* reaction CH3OH* → CH3* + OH* on Ru(0001) precovered with 1.3 dmpd per nm², 1.59 nm² cell, dmpd: 2,4-dimethylpentadienyl: rev-vdW-DF2 (remark: a structure isn't fully relaxed) length of the breaking C-O bond in the transition state 2.58 Å, ν‡ (magnitude of the imaginary frequency, fixed slab) 139 cm⁻¹, q_ads(TS), net Bader charge -0.52 e, ZPE correction to the forward barrier -0.21 eV